CuCd2GaTe4 (I-42m) (temperature: 300, carriers: holes, doping: 19) was studied in phonons at Γ and the response to a field (r²SCAN+rVV10), where its static relative permittivity supplied to AMSET equals 12.1 and its effective polar-optical-phonon (POP) energy equals 20 meV.